Relaxed structures from a DFT study of W on In's site in InAlP2 (P-4m2)

They can include metastable forms and reference structures, such as a clean host or a free molecule. Learned potentials proposed many of the starting structures, and made any amorphous part.

A periodic cell (Al12In11P24W, charge +3), relaxed in r2SCAN with forces of up to 0.20 eV/Å left:
48
Lattice="-4.0164 -8.0328 -5.6938 4.0164 -8.0328 5.6938 -8.0328 4.0164 5.6938" pbc="T T T"
Al -6.11 -6.062 -2.827
P -2.029 -12.018 -1.558
P -6.018 -8.046 -1.553
P -2.065 -4.07 -1.581
P -6.055 -4.033 -1.584
P -2.026 -8.05 -1.535
In -4.03 -12.018 0.005
In -4.03 -8.039 0.033
In -4.059 -4.048 0.001
W -0.012 -0.006 0.007
In -7.986 -4.026 0.064
P -0.026 -14.203 1.419
P 0.006 -1.885 1.402
P -8.01 -6.05 1.547
P -8.025 -1.988 1.535
P -4.031 -2.032 1.534
P -4.029 -10.055 1.596
P 0.012 -10.042 1.579
P -3.999 -6.029 1.56
P 0.024 -6.022 1.566
Al -6.046 -9.958 2.836
Al -9.978 -5.993 2.843
Al -5.997 -6.006 2.844
Al -1.99 -6.005 2.839
Al -9.995 -2.066 2.84
Al -6.028 -2.028 2.841
Al -2.066 -1.984 2.843
Al -2.008 -10.04 2.854
P -1.953 -8.021 4.117
P -6.02 -4.014 4.136
P -1.974 -3.991 4.105
P -6.016 -0.02 4.135
P -5.985 -8.006 4.156
P -6.21 -12.036 4.284
P 2.17 -8.041 4.26
In -8.014 -7.961 5.624
In -3.998 -3.996 5.649
In -8.052 -0.079 5.603
In -3.959 -8.018 5.686
In -8.014 -4.019 5.686
In -4.015 -0.009 5.689
In -0.051 -8.025 5.773
P -4.013 -5.997 7.222
P -4 -2.016 7.239
P -0.048 -5.98 7.264
Al -5.993 -6.103 8.513
Al -2.062 -6.084 8.534
Al -5.984 -1.936 8.514

A periodic cell (Al12In11P24W, charge +1, atomic moments summing to 1.6 μB), relaxed in r2SCAN with forces of up to 0.15 eV/Å left:
48
Lattice="-4.0164 -8.0328 -5.6938 4.0164 -8.0328 5.6938 -8.0328 4.0164 5.6938" pbc="T T T"
Al -6.06 -6.051 -2.852
P -2.019 -12.025 -1.565
P -6.026 -8.041 -1.556
P -6.045 -4.035 -1.573
P -2.038 -4.046 -1.574
P -2.015 -8.042 -1.544
In -4.017 -12.034 0.002
In -4.027 -8.041 0.016
In -8.033 -4.025 0.018
In -4.038 -4.03 -0.004
W -0.008 -0.002 0.004
P -0.006 -1.909 1.447
P -0.019 -14.161 1.453
P -8.017 -6.034 1.547
P -8.029 -2.005 1.54
P -4.029 -2.021 1.541
P -4.026 -10.05 1.579
P 0.008 -10.042 1.57
P -4.004 -6.026 1.551
P 0.022 -6.02 1.564
Al -10.019 -6.001 2.827
Al -6.007 -6.02 2.844
Al -1.994 -6.015 2.843
Al -10.029 -2.043 2.829
Al -6.028 -2.021 2.844
Al -2.032 -1.991 2.831
Al -6.043 -10.014 2.858
Al -2.007 -10.045 2.853
P -6.002 -8.019 4.144
P -1.973 -8.027 4.129
P -6.02 -4.019 4.137
P -1.986 -3.999 4.118
P -6.022 -0.013 4.13
P -6.153 -12.045 4.23
P 2.123 -8.031 4.225
In -8.022 -8.013 5.662
In -3.985 -8.03 5.687
In -0.003 -8.027 5.729
In -8.021 -4.017 5.691
In -4.003 -4.004 5.672
In -8.039 -0.022 5.652
In -4.018 -0.001 5.688
P -4.015 -6.016 7.228
P -4.004 -2.005 7.238
P -0.032 -6.001 7.258
Al -6 -6.053 8.537
Al -2.046 -6.042 8.55
Al -5.99 -1.979 8.538

A periodic cell (Al12In11P24W, charge -1), relaxed in r2SCAN with forces of up to 0.15 eV/Å left:
48
Lattice="-4.0164 -8.0328 -5.6938 4.0164 -8.0328 5.6938 -8.0328 4.0164 5.6938" pbc="T T T"
Al -6.016 -6.039 -2.873
Al -2.035 -6.038 -2.876
P -2.012 -12.03 -1.579
P -6.028 -8.041 -1.558
P -2.005 -8.037 -1.555
P -6.024 -4.029 -1.568
P -2.014 -4.032 -1.572
W 0 -16.063 0
In -4.003 -12.056 -0.006
In -0.006 -12.079 0.017
In -4.018 -8.042 0
In 0.002 -8.035 0.005
In -8.063 -4.017 -0.026
In -4.014 -4.011 -0.012
In -0.001 -3.983 0.013
P -0.019 -14.199 1.448
P -0.009 -1.863 1.443
P -8.024 -6.02 1.546
P -4.009 -6.023 1.545
P -4.028 -2.01 1.55
P -4.02 -10.053 1.562
P 0.009 -10.039 1.562
P 0.018 -6.023 1.557
P -8.035 -2.014 1.552
Al -2.001 -10.044 2.845
Al -10.06 -6.012 2.809
Al -6.021 -6.03 2.844
Al -1.994 -6.03 2.842
Al -6.031 -2.01 2.845
Al -1.998 -1.998 2.815
Al -6.035 -10.051 2.874
Al 2.019 -10.026 2.868
P -6.022 -8.026 4.14
P -2.002 -8.034 4.138
P -6.02 -4.021 4.138
P -1.996 -4.01 4.123
P -6.025 -0.005 4.132
P -6.163 -12.045 4.23
P 2.147 -8.027 4.231
In -4.014 -8.039 5.697
In 0.036 -8.029 5.682
In -4.005 -4.014 5.69
In -4.019 0.004 5.689
P -4.017 -6.027 7.242
P -4.007 -2.003 7.242
P -0.019 -6.021 7.254
Al -2.024 -6.01 8.564
Al -6.009 -2.017 8.56

A periodic cell (Al12In11P24W, charge -1, atomic moments summing to 1.3 μB), relaxed in r2SCAN with forces of up to 0.14 eV/Å left:
48
Lattice="-4.0164 -8.0328 -5.6938 4.0164 -8.0328 5.6938 -8.0328 4.0164 5.6938" pbc="T T T"
Al -6.005 -6.05 -2.853
Al -2.019 -10.019 -2.844
Al -2.02 -6.041 -2.839
P -2.004 -12.052 -1.574
P -6.014 -4.028 -1.568
P -1.998 -4.011 -1.564
P -6.028 -8.035 -1.532
P -2.003 -8.034 -1.523
In -3.999 -12.06 -0.006
In -0.007 -12.098 0.035
In -4.018 -8.044 0.022
In 0.012 -8.034 0.018
In -8.08 -4.015 -0.048
In -4.005 -4.009 -0.009
In 0.002 -3.959 0.04
P 0.006 -14.209 1.498
P -8.046 -6.011 1.545
P -8.047 -2.017 1.545
P 0.008 -1.845 1.5
P -4.019 -10.062 1.57
P 0.011 -10.039 1.562
P -4.016 -6.02 1.555
P 0.015 -6.025 1.561
P -4.012 -2.003 1.555
Al -6.055 -10.058 2.85
Al -1.997 -10.045 2.844
Al -6.037 -6.028 2.838
Al -1.998 -6.034 2.842
Al -6.035 -2.004 2.83
Al -1.99 -1.983 2.837
P -6.043 -8.038 4.125
P -2.002 -8.038 4.137
P -6.032 -4.016 4.124
P -1.987 -4.013 4.116
P -6.043 0.004 4.122
P -6.179 -12.055 4.186
P 2.146 -8.029 4.186
In -4.027 -8.049 5.675
In 0.047 -8.029 5.67
W 4.004 -8.028 5.696
In -4.009 -4.014 5.661
In -4.04 0.016 5.684
P -4.016 -6.028 7.207
P -4.017 -2.006 7.214
P 0.002 -6.025 7.258
Al -5.995 -6.011 8.541
Al -2.032 -6.016 8.532
Al -5.999 -2.02 8.541

A periodic cell (Al12In11P24W, charge -3), relaxed in r2SCAN:
48
Lattice="-4.0164 -8.0328 -5.6938 4.0164 -8.0328 5.6938 -8.0328 4.0164 5.6938" pbc="T T T"
W -4.005 -8.028 -5.672
Al -2.025 -10.02 -2.831
Al -5.952 -6.046 -2.841
Al -2.019 -6.025 -2.823
P -1.979 -12.065 -1.574
P -1.962 -3.991 -1.55
P -6.014 -8.034 -1.509
P -1.985 -8.027 -1.505
P -5.981 -4.02 -1.54
In -8.102 -3.999 -0.073
In -3.965 -12.079 0.007
In -8.054 -8.006 0.001
In -3.999 -8.049 0.038
In 0.02 -8.035 0.043
In -3.967 -3.992 0.007
In -0.009 -12.137 0.074
In 0.016 -3.918 0.085
P 0.032 -14.251 1.519
P 0.027 -1.799 1.521
P -3.993 -10.07 1.582
P 0.023 -10.043 1.572
P -8.048 -5.992 1.553
P -4.005 -6.016 1.572
P 0.022 -6.022 1.572
P -8.045 -2.021 1.563
P -3.991 -1.989 1.583
Al -6.044 -6.031 2.843
Al -6.029 -1.991 2.836
Al -1.952 -1.977 2.848
Al -6.047 -10.082 2.857
Al -1.976 -10.045 2.863
Al -1.985 -6.045 2.859
P -6.059 -8.047 4.124
P -6.029 -4.014 4.128
P -1.966 -4.023 4.131
P -6.041 0.018 4.128
P -6.212 -12.051 4.187
P -2.008 -8.042 4.165
P 2.21 -8.032 4.208
In -4.045 -8.054 5.684
In 0.095 -8.029 5.655
In -3.999 -4.018 5.665
P -4.004 -6.027 7.213
P -4.01 -2.006 7.214
P 0.04 -6.042 7.278
Al -2.008 -5.991 8.537
Al -5.977 -5.982 8.56
Al -5.988 -2.054 8.561

A periodic cell (Al12In11P24W, charge -3, atomic moments summing to 0.8 μB), relaxed in r2SCAN with forces of up to 0.10 eV/Å left:
48
Lattice="-4.0164 -8.0328 -5.6938 4.0164 -8.0328 5.6938 -8.0328 4.0164 5.6938" pbc="T T T"
Al -2.05 -10.028 -2.873
Al -5.977 -6.038 -2.874
Al -2.047 -6.022 -2.865
P -1.995 -12.057 -1.581
P -6.008 -4.026 -1.558
P -1.984 -4.002 -1.56
P -6.025 -8.039 -1.544
P -1.99 -8.028 -1.549
In -8.102 -4.002 -0.053
In -4.001 -8.041 -0.003
In 0.001 -8.034 0.022
In -3.996 -3.998 -0.011
In -0.016 -12.153 0.071
In -0.004 -3.91 0.077
P 0.003 -14.277 1.489
P -8.048 -6.004 1.542
P 0.002 -1.78 1.485
P -4.007 -10.055 1.553
P 0.006 -10.047 1.552
P -4.017 -6.023 1.552
P 0.009 -6.019 1.556
P -8.053 -2.012 1.554
P -4.015 -1.997 1.565
Al -1.995 -10.051 2.849
Al -6.045 -6.035 2.837
Al -6.039 -1.992 2.834
Al -1.969 -1.991 2.813
Al -6.044 -10.072 2.85
Al 2.014 -10.004 2.874
Al 2.016 -6.064 2.872
Al -1.999 -6.045 2.851
P -6.059 -8.043 4.123
P -2.018 -8.045 4.149
P -6.03 -4.018 4.126
P -1.993 -4.023 4.127
P -6.046 0.01 4.128
P -6.158 -12.042 4.176
P 2.149 -8.034 4.209
In -4.045 -8.045 5.681
In 0.081 -8.033 5.664
In -4.004 -4.023 5.68
In 0.029 -4.04 5.686
In -4.032 0.017 5.682
P -4.028 -6.034 7.229
P -4.025 -2.005 7.22
P 0.007 -6.037 7.256
Al -2.019 -5.998 8.541
W -4 -4.014 11.358

A periodic cell (Al12In11P24W, charge -2, atomic moments summing to 0.4 μB), relaxed in r2SCAN with forces of up to 0.13 eV/Å left:
48
Lattice="-4.0164 -8.0328 -5.6938 4.0164 -8.0328 5.6938 -8.0328 4.0164 5.6938" pbc="T T T"
Al -2.038 -10.02 -2.858
Al -5.988 -6.038 -2.863
Al -2.037 -6.025 -2.852
P -2 -12.048 -1.582
P -6.013 -4.02 -1.56
P -1.993 -4.003 -1.565
P -6.028 -8.032 -1.537
P -2.001 -8.026 -1.534
In -8.092 -4.005 -0.054
In -3.989 -12.064 -0.007
In -0.015 -12.112 0.044
In -4.015 -8.038 0.012
In 0.004 -8.03 0.019
In -3.998 -3.995 -0.009
In 0 -3.937 0.048
P 0.001 -14.228 1.482
P -8.047 -6.002 1.546
P 0.004 -1.817 1.481
P -4.011 -10.056 1.562
P 0.01 -10.038 1.558
P -4.015 -6.012 1.553
P 0.013 -6.016 1.556
P -8.049 -2.012 1.551
P -4.013 -1.995 1.563
Al -1.994 -10.041 2.846
Al -6.042 -6.028 2.838
Al -1.996 -6.03 2.843
Al -6.037 -1.995 2.833
Al -1.977 -1.982 2.828
Al -6.046 -10.064 2.855
P -6.049 -8.036 4.126
P -2.007 -8.034 4.142
P -6.032 -4.014 4.125
P -1.989 -4.011 4.122
P -6.042 0.012 4.124
P -6.189 -12.043 4.195
P 2.168 -8.026 4.207
W -8.032 -12.04 5.692
In -4.035 -8.044 5.68
In 0.063 -8.026 5.663
In -4.01 -4.011 5.671
In -4.037 0.021 5.685
P -4.017 -6.026 7.216
P -4.016 -1.998 7.219
P 0.006 -6.027 7.259
Al -2.023 -5.995 8.541
Al -6.001 -5.99 8.552
Al -6.006 -2.034 8.553

A periodic cell (Al12In11P24W, charge -2, atomic moments summing to 1.9 μB), relaxed in r2SCAN:
48
Lattice="-4.0164 -8.0328 -5.6938 4.0164 -8.0328 5.6938 -8.0328 4.0164 5.6938" pbc="T T T"
Al -2.039 -10.025 -2.857
Al -5.981 -6.046 -2.869
Al -2.036 -6.03 -2.856
P -1.992 -12.061 -1.572
P -6.001 -4.024 -1.568
P -1.984 -4.004 -1.558
P -6.03 -8.036 -1.54
P -1.993 -8.03 -1.54
In -4.008 -8.041 0.001
In 0.006 -8.033 0.02
In -8.074 -4.008 -0.048
In -3.997 -4.003 -0.011
In -0.008 -12.146 0.074
In -0.003 -3.912 0.081
P 0.013 -14.275 1.503
P -8.049 -6.008 1.544
P -8.048 -2.013 1.548
P -0.001 -1.784 1.51
P -4.012 -10.054 1.554
P 0.008 -10.042 1.551
P -4.018 -6.023 1.55
P 0.008 -6.021 1.554
P -4.013 -2.001 1.563
Al -6.044 -10.058 2.847
Al -1.995 -10.045 2.845
Al -6.043 -6.033 2.838
Al -2 -6.043 2.846
Al -6.037 -1.995 2.837
Al -1.975 -1.989 2.826
Al 2.02 -10.021 2.862
P -6.057 -8.039 4.128
P -2.019 -8.042 4.144
P -6.031 -4.017 4.125
P -1.993 -4.025 4.124
P -6.05 0.009 4.133
P -6.122 -12.043 4.163
P 2.096 -8.034 4.178
In -4.04 -8.044 5.679
In 0.053 -8.032 5.676
In -4.008 -4.019 5.672
In 0.025 -4.035 5.684
In -4.035 0.016 5.684
P -4.024 -6.028 7.222
P -4.022 -2.007 7.22
P 0.008 -6.03 7.259
Al -2.023 -6.008 8.54
Al -6.012 -2.034 8.553
W -4.021 -4.017 11.338

A periodic cell (Al12In11P24W, atomic moments summing to 0.8 μB), relaxed in r2SCAN with forces of up to 0.17 eV/Å left:
48
Lattice="-4.0164 -8.0328 -5.6938 4.0164 -8.0328 5.6938 -8.0328 4.0164 5.6938" pbc="T T T"
Al -6.028 -6.051 -2.874
P -2.013 -12.027 -1.585
P -6.02 -8.04 -1.562
P -2.004 -8.04 -1.557
P -6.013 -4.035 -1.59
P -2.013 -4.036 -1.584
In -4.008 -12.044 -0.013
In -4.015 -8.042 0.002
In -8.028 -4.028 -0.025
In -4.012 -4.023 -0.02
P -0.01 -14.179 1.432
P -0.004 -1.887 1.436
P -8.015 -6.028 1.539
P -4 -6.025 1.539
P -8.024 -2.019 1.536
P -4.018 -2.017 1.535
P -4.019 -10.053 1.564
P 0.018 -10.031 1.559
P 0.025 -6.03 1.556
Al -1.997 -10.042 2.838
Al -10.034 -6.002 2.809
Al -6.008 -6.026 2.835
Al -1.991 -6.027 2.836
Al -10.042 -2.034 2.814
Al -6.021 -2.016 2.832
Al -2.008 -1.991 2.817
Al -6.036 -10.034 2.86
P -6.01 -8.023 4.134
P -1.995 -8.033 4.127
P -6.015 -4.02 4.126
P -1.988 -4.005 4.108
P -6.016 -0.012 4.123
P -6.144 -12.048 4.229
P 2.128 -8.024 4.224
In -8.029 -8.032 5.684
In -4.001 -8.039 5.688
In 0.011 -8.027 5.695
In -8.018 -4.017 5.686
In -4.001 -4.008 5.671
In -8.025 0.005 5.681
In -4.013 0.002 5.681
P -4.007 -6.02 7.226
P -0.019 -6.008 7.249
P -4.001 -2.004 7.232
Al -5.997 -6.026 8.54
Al -5.993 -1.998 8.539
Al -2.029 -6.029 8.552
W -4.02 -4.018 11.377

A periodic cell (Al12In11P24W, atomic moments summing to 2.2 μB), relaxed in r2SCAN with forces of up to 0.12 eV/Å left:
48
Lattice="-4.0164 -8.0328 -5.6938 4.0164 -8.0328 5.6938 -8.0328 4.0164 5.6938" pbc="T T T"
Al -2.003 -10.021 -2.828
Al -6.028 -6.045 -2.834
Al -2.003 -6.043 -2.826
P -1.999 -12.055 -1.561
P -6.049 -4.025 -1.553
P -2.021 -4.013 -1.558
P -6.032 -8.035 -1.531
P -2.005 -8.035 -1.517
In -4 -12.052 0
In -4.022 -8.04 0.025
In -8.096 -4.016 -0.014
In -4.031 -4.017 0.002
In -0.005 -3.968 -0.001
W -0.016 0.005 0.01
P 0.005 -14.182 1.528
P -8.048 -2.009 1.544
P 0.009 -1.876 1.519
P -4.017 -10.057 1.571
P 0.004 -10.061 1.553
P -8.047 -6.017 1.55
P -4.012 -6.022 1.561
P 0.015 -6.005 1.551
P -4.012 -2.005 1.553
Al -2 -10.05 2.849
Al -6.052 -10.046 2.834
Al -6.032 -6.023 2.839
Al -1.993 -6.021 2.842
Al -6.035 -2.007 2.831
Al -2.006 -1.986 2.851
P -6.021 -8.04 4.123
P -1.968 -8.034 4.13
P -6.03 -4.014 4.125
P -1.984 -4.009 4.125
P -6.042 0.005 4.12
P -6.177 -12.056 4.167
P 2.14 -8.038 4.156
In -8.019 -8.079 5.694
In -3.999 -8.048 5.667
In 0.056 -8.03 5.69
In -8.015 -4.017 5.708
In -4.01 -4.01 5.659
In -4.041 0.017 5.684
P -4.017 -6.029 7.198
P -4.015 -2.002 7.209
P 0.003 -6.02 7.254
Al -5.999 -6.036 8.518
Al -2.036 -6.027 8.515
Al -5.996 -2.005 8.524

A periodic cell (Al12In11P24W, charge +2, atomic moments summing to 0.8 μB), relaxed in r2SCAN with forces of up to 0.18 eV/Å left:
48
Lattice="-4.0164 -8.0328 -5.6938 4.0164 -8.0328 5.6938 -8.0328 4.0164 5.6938" pbc="T T T"
Al -6.088 -6.055 -2.842
P -2.024 -12.021 -1.554
P -6.024 -8.047 -1.556
P -2.058 -4.059 -1.572
P -6.064 -4.035 -1.576
P -2.016 -8.046 -1.542
In -4.028 -12.019 0.005
In -4.027 -8.038 0.02
In -8.025 -4.023 0.046
In -4.058 -4.041 0.002
W -0.01 -0.003 0.006
P -0.004 -1.882 1.445
P -0.02 -14.197 1.455
P -8.016 -6.041 1.547
P -8.03 -1.994 1.539
P -4.029 -2.027 1.536
P 0.01 -10.053 1.574
P -4.026 -10.044 1.583
P -4.003 -6.029 1.557
P 0.025 -6.016 1.565
Al -9.999 -6 2.836
Al -6.004 -6.011 2.845
Al -1.992 -6.006 2.839
Al -10.014 -2.053 2.837
Al -6.029 -2.021 2.842
Al -2.048 -1.993 2.837
Al -6.04 -9.989 2.851
Al -2.01 -10.046 2.852
P -5.985 -8.012 4.148
P -1.948 -8.025 4.117
P -6.019 -4.014 4.136
P -1.986 -3.996 4.116
P -6.02 -0.014 4.134
P -6.2 -12.038 4.224
P 2.168 -8.043 4.22
In -8.01 -7.992 5.636
In -8.049 -0.046 5.626
In -3.961 -8.026 5.683
In -8.016 -4.021 5.689
In -4.003 -4.001 5.667
In -4.017 -0.004 5.689
In -0.016 -8.024 5.756
P -4.013 -6.013 7.226
P -4 -2.008 7.242
P -0.037 -5.989 7.256
Al -5.996 -6.085 8.524
Al -2.05 -6.06 8.543
Al -5.986 -1.955 8.531

A periodic cell (Al24In23P48W, charge +1, atomic moments summing to 1.6 μB), relaxed in r2SCAN:
96
Lattice="0 8.0328 11.3876 8.0328 -12.0491 0 8.0328 12.0491 0" pbc="T T T"
In 4.009 0.002 0.02
In 8.03 0.006 0.007
In 12.052 0.001 0.022
W 16.058 -0.002 0.009
In 4.022 4.024 0.002
In 8.032 4.038 0.002
In 12.044 4.026 0.001
P 8.032 -10.174 1.468
P 8.032 -6.056 1.542
P 4.021 -2.013 1.545
P 8.031 -2.019 1.54
P 12.04 -2.015 1.547
P 12.043 2.016 1.55
P 8.03 10.169 1.462
P 4.021 2.015 1.55
P 8.032 2.026 1.554
P 4.013 6.026 1.553
P 12.047 6.026 1.554
P 8.028 6.062 1.551
Al 6.023 -6.035 2.84
Al 10.036 -6.035 2.841
Al 6.029 -2.008 2.844
Al 10.03 -2.011 2.845
Al 2.027 1.977 2.845
Al 14.036 1.976 2.844
Al 6.018 6.04 2.847
Al 10.038 6.04 2.847
Al 6.002 10.067 2.839
Al 10.058 10.072 2.838
Al 6.024 2.017 2.857
Al 10.036 2.015 2.857
P 6.024 -4.023 4.13
P 10.041 -4.024 4.133
P 6.021 -0.001 4.14
P 10.041 -0.004 4.141
P 1.994 3.997 4.123
P 6.02 4.035 4.146
P 10.043 4.032 4.145
P 14.07 3.997 4.122
P 6.034 8.056 4.129
P 10.027 8.061 4.124
P 2.013 -0.005 4.166
P 14.049 -0.008 4.162
In 8.03 -4.014 5.679
In 4.034 -0.005 5.716
In 8.031 0.009 5.687
In 12.029 -0.003 5.712
In 4.001 4.017 5.692
In 8.032 4.022 5.697
In 12.061 4.014 5.689
In 4.015 8.041 5.685
In 8.032 8.04 5.694
In 12.048 8.044 5.678
In 8.03 12.049 5.709
In 8.031 16.055 5.687
P 8.03 -6.023 7.226
P 8.032 -2.01 7.232
P 4.012 2.013 7.248
P 8.03 2.009 7.241
P 12.049 2.013 7.248
P 8.029 6.032 7.244
P 12.066 6.042 7.246
P 8.031 14.062 7.246
P 3.991 6.039 7.254
P 3.999 10.027 7.267
P 8.031 10.037 7.251
P 12.065 10.021 7.267
Al 6.052 -1.991 8.548
Al 10.012 -1.993 8.549
Al 6.023 2.013 8.537
Al 10.036 2.015 8.535
Al 1.976 6.01 8.545
Al 6.014 6.025 8.538
Al 10.042 6.025 8.536
Al 14.079 6.012 8.54
Al 6.019 10.045 8.547
Al 10.042 10.044 8.547
Al 6.022 14.055 8.54
Al 10.037 14.053 8.541
P 6.019 0.004 9.838
P 10.05 0.005 9.834
P 2.015 4.014 9.836
P 6.022 4.017 9.831
P 10.042 4.019 9.83
P 14.048 4.018 9.833
P 6.004 8.033 9.835
P 10.059 8.032 9.835
P 6.024 12.052 9.838
P 10.041 12.051 9.839
P 1.868 8.031 9.931
P 14.192 8.034 9.926
In 8.037 -0.017 11.363
In 4.023 4.009 11.386
In 8.032 4.001 11.38
In 12.04 4.01 11.386
In 8.031 16.081 11.359

A periodic cell (Al24In23P48W, charge -1), relaxed in r2SCAN:
96
Lattice="0 8.0328 11.3876 8.0328 -12.0491 0 8.0328 12.0491 0" pbc="T T T"
In 8.043 -8.082 0.026
In 8.031 -4.021 0
In 12.055 -4.008 -0.001
In 8.028 0.006 0.001
W 16.053 -0.001 -0.001
In 4.006 4.011 -0.001
In 8.029 4.028 0.002
In 12.056 4.014 0
In 8.036 8.085 0.024
P 8.029 -10.196 1.446
P 8.029 10.194 1.447
P 8.028 -6.028 1.548
P 8.031 -2.008 1.549
P 4.01 6.025 1.548
P 12.044 6.028 1.549
P 4.015 -2.004 1.55
P 12.047 -2.005 1.552
P 4.014 2.008 1.552
P 8.03 2.017 1.555
P 12.048 2.009 1.553
P 8.023 6.034 1.552
Al 6.022 -6.022 2.846
Al 10.031 -6.024 2.847
Al 6.017 -2.007 2.843
Al 10.043 -2.007 2.844
Al 1.978 1.991 2.817
Al 6.013 2.015 2.848
Al 10.045 2.013 2.846
Al 14.082 1.993 2.821
Al 6.017 6.029 2.848
Al 10.031 6.032 2.845
Al 6.047 10.059 2.821
Al 10.012 10.063 2.813
P 6.022 -4.014 4.143
P 10.037 -4.015 4.144
P 2.01 -0.002 4.148
P 6.024 0.002 4.143
P 10.037 0.003 4.142
P 14.051 0.001 4.147
P 1.994 4.005 4.126
P 6.019 4.024 4.149
P 10.042 4.023 4.146
P 14.068 4.01 4.127
P 6.027 8.045 4.129
P 10.03 8.052 4.124
In 8.031 -8.024 5.696
In 8.03 -4.016 5.702
In 4.014 -0.003 5.701
In 8.031 -0.004 5.7
In 12.048 -0.003 5.696
In 3.996 4.027 5.696
In 8.031 4.023 5.696
In 12.063 4.022 5.69
In 4.021 8.039 5.691
In 8.03 8.037 5.686
In 12.037 8.042 5.689
In 8.03 12.053 5.688
P 8.029 -6.024 7.244
P 8.031 -2.009 7.246
P 4.015 2.012 7.246
P 8.028 2.013 7.245
P 12.048 2.012 7.242
P 8.028 6.032 7.245
P 12.055 6.034 7.246
P 8.029 10.042 7.244
P 8.028 14.059 7.244
P 3.996 6.037 7.256
P 4.001 10.04 7.255
P 12.059 10.036 7.258
Al 6.02 2.007 8.548
Al 10.039 2.007 8.542
Al 6.012 6.033 8.54
Al 10.041 6.031 8.539
Al 6.016 10.041 8.54
Al 10.04 10.039 8.541
Al 6.02 14.065 8.546
Al 10.036 14.061 8.543
Al 6.038 -2.023 8.573
Al 10.025 -2.031 8.573
Al 1.986 6.046 8.575
Al 14.066 6.045 8.564
P 6.031 0.004 9.839
P 10.039 0.004 9.829
P 2.002 4.013 9.831
P 6.022 4.022 9.834
P 10.041 4.02 9.833
P 14.06 4.019 9.835
P 6.009 8.037 9.835
P 10.047 8.034 9.836
P 10.04 12.049 9.836
P 6.022 12.05 9.835
P 1.855 8.033 9.941
P 14.193 8.033 9.929
In 4.005 4.025 11.385
In 3.964 8.036 11.371
In 12.09 8.036 11.376

A periodic cell (Al24In23P48W, charge -2, atomic moments summing to 0.5 μB), relaxed in r2SCAN:
96
Lattice="0 8.0328 11.3876 8.0328 -12.0491 0 8.0328 12.0491 0" pbc="T T T"
In 8.032 -4.02 0.011
In 12.067 -4.001 0.003
W 16.023 -0.008 0.007
In 8.029 4.025 0.009
In 8.036 8.116 0.049
In 8.042 -8.114 0.051
P 8.038 -10.223 1.474
P 4.012 6.023 1.543
P 12.044 6.026 1.541
P 8.04 10.216 1.485
P 8.029 -6.026 1.551
P 4.004 -1.998 1.554
P 8.032 -2.001 1.554
P 12.063 -1.998 1.56
P 4.004 2.002 1.556
P 8.031 2.009 1.558
P 12.062 2.006 1.558
P 8.026 6.03 1.551
Al 6.02 -6.016 2.846
Al 10.036 -6.016 2.848
Al 6.008 -2.004 2.841
Al 10.052 -2 2.842
Al 1.967 1.989 2.829
Al 6.007 2.01 2.845
Al 10.054 2.011 2.841
Al 14.103 1.996 2.83
Al 6.019 6.021 2.848
Al 10.034 6.023 2.846
Al 6.067 10.062 2.838
Al 10.004 10.061 2.832
P 6.021 -4.01 4.142
P 10.047 -4.007 4.14
P 6.021 0.002 4.147
P 10.042 0.007 4.145
P 2.003 4.017 4.13
P 6.021 4.017 4.149
P 10.044 4.016 4.145
P 14.065 4.021 4.131
P 6.024 8.032 4.133
P 10.04 8.034 4.132
P 2.008 -0.002 4.155
P 14.057 0.006 4.156
In 8.034 -8.021 5.691
In 8.036 -4.013 5.693
In 4.006 0 5.707
In 8.032 -0.002 5.699
In 12.057 -0.006 5.702
In 4.004 4.033 5.702
In 8.035 4.021 5.698
In 12.061 4.025 5.697
In 4.023 8.033 5.699
In 8.032 8.032 5.683
In 12.043 8.035 5.702
In 8.035 12.052 5.699
P 8.034 -6.02 7.233
P 8.036 -2.009 7.235
P 12.047 2.012 7.247
P 8.031 6.029 7.25
P 8.03 10.034 7.247
P 8.03 14.064 7.249
P 4.017 2.015 7.252
P 8.033 2.014 7.251
P 4.001 6.034 7.265
P 12.051 6.028 7.255
P 4.003 10.038 7.258
P 12.055 10.04 7.259
Al 6.016 6.034 8.544
Al 10.042 6.03 8.547
Al 6.017 10.038 8.542
Al 10.04 10.039 8.544
Al 10.02 -2.055 8.576
Al 6.045 -2.036 8.561
Al 6.022 2.004 8.556
Al 10.04 1.999 8.556
Al 1.981 6.072 8.579
Al 14.075 6.056 8.555
Al 6.022 14.071 8.554
Al 10.036 14.072 8.554
P 6.043 -0.004 9.835
P 10.029 -0.01 9.831
P 1.994 4.028 9.834
P 6.027 4.024 9.84
P 10.042 4.019 9.842
P 14.071 4.027 9.835
P 6.011 8.037 9.837
P 10.056 8.035 9.841
P 6.025 12.048 9.838
P 10.04 12.05 9.838
P 1.828 8.035 9.941
P 14.195 8.035 9.889
In 4 4.034 11.385
In 3.932 8.036 11.36
In 8.031 8.039 11.384
In 12.123 8.036 11.368
In 4 12.036 11.386
In 12.066 12.039 11.384
